Calculated properties

the (001) Mn2AlSb surface [P21] (4.9 Å slab) was studied in SevenNet-0 (machine-learned potential), where its surface energy equals 0.8 J/m^2. Within PW91, the (110) surface of Ga2PAs [Pmc21] (10.3 Å film) (remark: doubtful: it includes the strain energy of another functional's geometry) is found to have a surface energy of 0.5 J/m^2. Within r2SCAN+D4, the (010) GaAl2Bi3 surface [Imm2] (20.2 Å slab) (remark: doubtful: it includes the strain energy of another functional's geometry) is found to have a surface energy of 0.6 J/m^2. the (010) WNbO4 surface [Cmmm] (3.5 Å slab) was studied in optB88-vdW (remark: doubtful: it includes the strain energy of another functional's geometry), where its surface energy equals 1.6 J/m^2.